1. Mn₂La₂O₅ (space group Pbam, #55): PBEsol+DMFT largest lasting moment of a d shell in the paramagnet 4.612 μB, largest instantaneous moment of a d shell 4.656 μB
2. PdCo (space group R3̄m, #166), pressure: 9 GPa: r2SCAN density of states within about 0.2 eV of the Fermi level 0.987 states/eV per atom, mean Fermi velocity 3.940 10⁵ m/s, spin polarisation near the Fermi level -74.79 %, largest spin moment on one atom 2.060 μB; vs measured: PdCo (phase not stated) at ambient pressure: ordered moment 2 μB (for Co, neutron diffraction)
3. Ir3RhPt2 (space group P3m1): r2SCAN density 20.31 g/cm³, mean distance to the nearest neighbour 2.695 Å, lattice constant a 2.733 Å, lattice constant c 13.52 Å, mean distance from the Ir site to its 12 nearest neighbours 2.721 Å
4. HgF (space group I4/mmm, #139), pressure: 1 GPa: G0W0+BSE refractive index at 589 nm with excitons 2.226
5. Al₂In₃B₂N₇ (space group I4mm, #107), pressure: 6 GPa: v2-sregTM density of states within about 0.4 eV of the Fermi level 0.108 states/eV per atom
6. Sn₂HfS₆ (space group C2/m, #12): r2SCAN+D3(BJ) volume 23 Å³ per atom
7. Ag2CuIn2 (space group C2/m): PBEsol volume 18 Å³ per atom
8. Al₅Ga₃PAs₇ (space group R3m, #160), pressure: 1.5 GPa: PBEsol (remark: doubtful) electron effective mass 0.33 electron masses
9. HgCdMg₄S₆ (space group P2/m, #10): MACE-MPA-0 (machine-learned potential) lowest optical phonon at the zone centre (negative if imaginary) 36.36 cm⁻¹
10. Pb₂AgLaMg (space group I4̄m2, #119): TPSS computed band gap 0.0 eV
11. Mn2CoS2O4 (space group Cm), +1.6% uniaxial strain along [010]: r2SCAN+rVV10 magnetic moment 0.7 μB per atom
12. CaSr₂BN₃ (space group P4/mmm, #123): MACE-MPA-0 (machine-learned potential) lowest optical phonon at the zone centre (negative if imaginary) -29.74 cm⁻¹